DFT results

According to DFT (r2SCAN), Ir6Sn2GeB6 (Fmmm) has a mean distance from Sn to its 8 nearest neighbours of 2.788 Å.